Calculated properties

## gas-phase dissociative electron attachment e⁻ + SbMe2(NEt2) → SbMe2⁻ + NEt2
ωB97M-V//ωB97X-D3(BJ) results
remark: not checked against measurements
Eth (thermochemical, 0 K): 1.34 eV

## gas-phase dissociative attachment (e + Cr(C6H6)(CO)3 → C6H6 + Cr(CO)3⁻)
ωB97M-V//ωB97X-D3(BJ) results
remark: not checked against measurements; the double hybrid and the other functionals disagree; a ground state's spin is unsure
Eth (thermochemical, 0 K): 1.56 eV

## gas-phase dissociative ionization e⁻ + Ni(CO)2(NCMe) → Ni(CO)(NCMe) + CO⁺ + 2 e⁻, NCMe: acetonitrile
PBE0-D3(BJ)//ωB97X-D3(BJ) results
remark: not checked against measurements
Eth (thermochemical, 0 K): 15.28 eV

## gas-phase dissociative electron attachment e⁻ + CoCp(CO)(OH2) → Co(CO)(OH2) + Cp⁻
B2GP-PLYP-D3(BJ)//ωB97X-D3(BJ) results
remark: not checked against measurements; a ground state's spin is unsure; spin-contaminated; an electronic state is unsure
Eth (thermochemical, 0 K): 1.25 eV

## gas-phase dissociative ionization e⁻ + Y(NH2)(NEtMe)2 → Y(NEtMe)2⁺ (rearranged) + NH2 + 2 e⁻
r2SCAN-D4//ωB97X-D3(BJ) results
remark: not checked against measurements
Eth (thermochemical, 0 K): 8.79 eV

## gas-phase dissociative ionization e⁻ + Co(CO)(NO)(thf) → Co(NO)(thf) + CO⁺ + 2 e⁻, thf: tetrahydrofuran
PBE0-D3(BJ)//ωB97X-D3(BJ) results
remark: not checked against measurements
Eth (thermochemical, 0 K): 15.54 eV

## the gas-phase dissociative ionization e⁻ + Se(NH2)(OtBu) → Se(OtBu)⁺ + NH2 + 2 e⁻
ωB97M-V//ωB97X-D3(BJ) results
remark: not checked against measurements
Eth (thermochemical, 0 K): 10.76 eV

## the gas-phase dissociative electron attachment e⁻ + ReOF5 → ReF5⁻ + O
CCSD(T)//ωB97X-D3(BJ) results
remark: not checked against measurements; a large triples correction
Eth (thermochemical, 0 K): 1.63 eV

## gas-phase dissociative ionization e⁻ + In(OH)(Me-amd)2 → In(OH)(Me-amd)⁺ + Me-amd + 2 e⁻, Me-amd: N,N'-dimethylacetamidinato
PBE0-D3(BJ)//ωB97X-D3(BJ) results
remark: not checked against measurements
Eth (thermochemical, 0 K): 9.26 eV

## gas-phase dissociative electron attachment e⁻ + CrO2Et2 → CrO2Et⁻ (rearranged) + C2H5
ωB97M-V//ωB97X-D3(BJ) results
remark: not checked against measurements; unsure, as CCSD(T) disagrees; the double hybrid and the other functionals disagree
Eth (thermochemical, 0 K): -0.74 eV

## Mn(CO)3⁺ + NH2 + 2e⁻ channel in electron ionization of gas-phase Mn(NH2)(CO)3
PBE0-D3(BJ)//ωB97X-D3(BJ) results
remark: not checked against measurements
Eth (thermochemical, 0 K): 9.72 eV

## gas-phase ion-pair formation e⁻ + SbMe2(NEt2) → SbMe2⁻ + NEt2⁺ (rearranged) + e⁻
ωB97M-V//ωB97X-D3(BJ) results
remark: not checked against measurements
Eth (thermochemical, 0 K): 6.43 eV